Simulation summary

## MgGeN₂ (P6₃/mmc, No. 194)
OFR2 results
average electron effective mass: 0.19 m_0